AlInGa2N2As2 (#6), SL with (m, n) = (1, 1)
functional: PBE
mean nearest-neighbour (NN) distance of indium for a coordination number of 3: 2.361 Å
mean nearest-neighbour (NN) distance of aluminum for a coordination number of 3: 2.029 Å